AsO₂ (space group Pc, no. 7)
functional: r²SCAN + SOC
SOC-induced valence-band spin splitting: 0.00 meV
conduction-electron spin splitting: 16 meV

AlAsGeSr₂ (space group P2₁/m, no. 11)
functional: r²SCAN+rVV10 shifted to the HSE06 gap
calculated excess of the optical onset over the energy gap: 0.57 eV
direct absorption onset at α = 10 μm⁻¹: 1.32 eV
α at 589 nm (direct transitions only): 34 per μm
ideal solar cell efficiency for a 0.5 μm thick absorber with direct absorption only: 12.2 %

CaFeO₁₀Si₄ (space group P4/ncc, no. 130)
functional: r²SCAN+U
nearest-neighbour bond length d(Si–O): 1.59 Å
nearest-neighbour bond length d(Fe–O): 2.00 Å
nearest-neighbour bond length d(Ca–O): 2.35 Å

Ag₂CaMg₅ (space group Immm, no. 71)
functional: r²SCAN
number of electrons in occupied 4d states per Ag atom: 9.9
Ag 4d-band center vs. EF (occupied states): -5.42 eV

Sr2(NO3)(OH)3 (space group P-62m)
functional: r²SCAN shifted to the HSE06 gap
static index of refraction (electronic only): 1.65
electronic dielectric constant: 2.72
refractive index at a wavelength of 589 nm: 1.67
birefringence Δn at long wavelengths: 0.129
589 nm birefringence: 0.139
νd: 51

AuCuRhY (space group Pmmm, no. 47)
functional: r²SCAN
unscreened Drude plasma frequency ħω_p: 3.47 eV
smallest principal Drude plasma energy ħω_p: 3.37 eV
energy of the lowest plasmon mode: 12.68 eV
opaque-surface solar absorptance α_sol: 42 %
visible light transmission (VLT) through a 10 nm film: 16 %
hyperbolic spectral bandwidth Δ(ħω): 0.00 eV

Ir₃Sr₃Zn (space group Cmcm, no. 63)
functional: r²SCAN
main component Vzz of the EFG tensor at Zn: -9.95 ×10²¹ V/m²
Zn quadrupolar asymmetry parameter ηQ: 0.76
Zn NQCC (absolute value): 29.4 MHz
highest pure quadrupole resonance frequency of zinc: 8.08 MHz

MnPtO4 (space group P21/c)
functional: r²SCAN+U shifted to the HSE06 gap
static index of refraction (electronic only): 3.00
electronic dielectric constant: 9.00
refractive index at a wavelength of 589 nm: 3.49
birefringence Δn at long wavelengths: 0.166
589 nm birefringence: 0.219
direct absorption onset at α = 1 μm⁻¹: 1.81 eV